Computed values

Calculations on Ni<sub>2</sub>CuTe<sub>4</sub>S<sub>2</sub> [Cm] with r2SCAN+rVV10 (remark: doubtful: it includes the strain energy of another functional's geometry) yield a ΔH<sub>f</sub> of -0.2 eV atom⁻¹. Calculations on Mg4Hf4CuAg3Zn4 [P-43m] with optB86b-vdW (remark: doubtful: it includes the strain energy of another functional's geometry) yield a ΔH<sub>f</sub> of -0.1 eV atom⁻¹. Calculations on Co<sub>2</sub>GaSn<sub>3</sub> [Fmm2] with r²SCAN yield a ΔH<sub>f</sub> of 0.1 eV atom⁻¹. With HSE, we obtain for Hf4Fe4Ir2Rh2AlIn3 [Fmm2] a ΔH<sub>f</sub> of -0.4 eV atom⁻¹. With HSE, we obtain for Hf<sub>4</sub>NiAl [P4/mcc] (remark: doubtful: it includes the strain energy of another functional's geometry) a ΔH<sub>f</sub> of -0.3 eV atom⁻¹. Calculations on Ba<sub>2</sub>Cu<sub>3</sub>AuP<sub>8</sub> [C2] with r2SCAN-L (remark: doubtful: it includes the strain energy of another functional's geometry) yield a ΔH<sub>f</sub> of -0.4 eV atom⁻¹. Calculations on TiSnS<sub>4</sub> [Imma] with revTPSS (remark: doubtful: it includes the strain energy of another functional's geometry) yield a ΔH<sub>f</sub> of -0.8 eV atom⁻¹. With MACE-MPA-0 (machine-learned potential), we obtain for Sr<sub>12</sub>AgPt<sub>3</sub> [R-3] a ΔH<sub>f</sub> of -0.4 eV atom⁻¹. With r²SCAN, we obtain for LaY<sub>3</sub>Sn<sub>4</sub> [Cm] a ΔH<sub>f</sub> of -0.9 eV atom⁻¹. With MACE-MPA-0 (machine-learned potential), we obtain for Ru<sub>3</sub>Rh [Imm2] a ΔH<sub>f</sub> of 0.0 eV atom⁻¹. Calculations on Ca2TiGeO6 [I4/m] with r²SCAN yield a ΔH<sub>f</sub> of -3.0 eV atom⁻¹. With SevenNet-l3i5 (machine-learned potential), we obtain for CrNiN<sub>2</sub> [I-42d] a ΔH<sub>f</sub> of -0.3 eV atom⁻¹. Calculations on Sc4P3Se [Pm-3m] with MACE-MPA-0 (machine-learned potential) yield a ΔH<sub>f</sub> of -1.6 eV atom⁻¹. With MS0, we obtain for ScMo<sub>2</sub>Al<sub>4</sub> [I4/mmm] a ΔH<sub>f</sub> of -0.4 eV atom⁻¹. With r2SCAN+D3(BJ)-ATM, we obtain for BaSrTiRuO<sub>6</sub> [F-43m] a ΔH<sub>f</sub> of -2.8 eV atom⁻¹. Calculations on ZrPt<sub>2</sub>S<sub>2</sub>Se<sub>4</sub> [P3m1] with LDA (remark: doubtful: it includes the strain energy of another functional's geometry) yield a ΔH<sub>f</sub> of -0.8 eV atom⁻¹. With rev-vdW-DF2, we obtain for a free-standing 2D crystal of SnZnSSe [R3m] (1-layer slab) a ΔH<sub>f</sub> of -0.5 eV atom⁻¹. With HSE, we obtain for chalcopyrite zinc germanium nitride (remark: doubtful: two programs disagree under PBEsol) a ΔH<sub>f</sub> of -0.3 eV atom⁻¹. With MACE-MPA-0 (machine-learned potential), we obtain for U<sub>4</sub>Ir<sub>4</sub>GaSn [P4/m] a ΔH<sub>f</sub> of -0.5 eV atom⁻¹. Calculations on YH2Cl [P6/mmm] with r²SCAN yield a ΔH<sub>f</sub> of -1.3 eV atom⁻¹. With WC, we obtain for SrRhBi [P2<sub>1</sub>/m] (remark: doubtful: it includes the strain energy of another functional's geometry) a ΔH<sub>f</sub> of -0.5 eV atom⁻¹. With r²SCAN, we obtain for Zr<sub>3</sub>TiMoC<sub>4</sub> [Cm] a ΔH<sub>f</sub> of -0.8 eV atom⁻¹. With HSE, we obtain for Sc<sub>5</sub>Pd<sub>4</sub>Zn [P4/mmm] (remark: doubtful: it includes the strain energy of another functional's geometry) a ΔH<sub>f</sub> of -0.9 eV atom⁻¹. With HSE, we obtain for a free-standing 2D crystal of ordered MoSe<sub>0.5</sub>Te<sub>1.5</sub> [C2/m] (1-layer slab) (remark: doubtful: it includes the strain energy of another functional's geometry) a ΔH<sub>f</sub> of -0.4 eV atom⁻¹.